1. rhombohedral HfZrTiN2 (space group R3m): PBEsol+DMFT maximum long-time d-shell magnetic moment in the paramagnetic phase 0.073 μ_B, largest equal-time local magnetic moment of any d shell 1.489 μ_B, quasiparticle mass enhancement factor m*/m_b 1.074
2. monoclinic Fe3Co2Ni (space group P2/m): PBEsol+DMFT maximum long-time d-shell magnetic moment in the paramagnetic phase 2.191 μ_B, largest equal-time local magnetic moment of any d shell 2.554 μ_B
3. body-centered cubic vanadium: PBEsol+DMFT maximum long-time d-shell magnetic moment in the paramagnetic phase 0.342 μ_B, largest equal-time local magnetic moment of any d shell 1.931 μ_B, quasiparticle mass enhancement factor m*/m_b 1.359
4. monoclinic V2Al3 (space group C2/m): PBEsol+DMFT maximum long-time d-shell magnetic moment in the paramagnetic phase 0.215 μ_B, largest equal-time local magnetic moment of any d shell 1.896 μ_B, quasiparticle mass enhancement factor m*/m_b 1.274
5. 2H-molybdenum ditelluride, pressure: 2 GPa: PBEsol+DMFT maximum long-time d-shell magnetic moment in the paramagnetic phase 0.000 μ_B, largest equal-time local magnetic moment of any d shell 1.780 μ_B
6. tetragonal Sr2CuO4 (space group I4/mmm), pressure: 16 GPa: PBEsol+DMFT maximum long-time d-shell magnetic moment in the paramagnetic phase 0.052 μ_B, largest equal-time local magnetic moment of any d shell 0.946 μ_B, quasiparticle mass enhancement factor m*/m_b 1.095
7. tetragonal LaPdMnGe2 (space group I-4m2), pressure: 10 GPa: PBEsol+DMFT maximum long-time d-shell magnetic moment in the paramagnetic phase 3.069 μ_B, largest equal-time local magnetic moment of any d shell 3.325 μ_B
8. tetragonal CoPdPt2N (space group P4/mmm), at the lattice parameters of CoPdNi2N: PBEsol+DMFT maximum long-time d-shell magnetic moment in the paramagnetic phase 1.004 μ_B, largest equal-time local magnetic moment of any d shell 1.586 μ_B, quasiparticle mass enhancement factor m*/m_b 2.263
9. tetragonal SrPdP (space group I4_1md), -1.5% strain along [100], no Poisson relaxation: PBEsol+DMFT maximum long-time d-shell magnetic moment in the paramagnetic phase 0.028 μ_B, largest equal-time local magnetic moment of any d shell 0.669 μ_B, quasiparticle mass enhancement factor m*/m_b 1.016
10. tetragonal WNi4 (space group I4/m): PBEsol+DMFT maximum long-time d-shell magnetic moment in the paramagnetic phase 0.095 μ_B, largest equal-time local magnetic moment of any d shell 1.043 μ_B, quasiparticle mass enhancement factor m*/m_b 1.373
11. baddeleyite-type titania (space group P2_1/c): PBEsol+DMFT maximum long-time d-shell magnetic moment in the paramagnetic phase 0.000 μ_B, largest equal-time local magnetic moment of any d shell 1.162 μ_B
12. monoclinic TiNbCo10 (space group C2/m): PBEsol+DMFT maximum long-time d-shell magnetic moment in the paramagnetic phase 0.590 μ_B, largest equal-time local magnetic moment of any d shell 1.739 μ_B, quasiparticle mass enhancement factor m*/m_b 1.883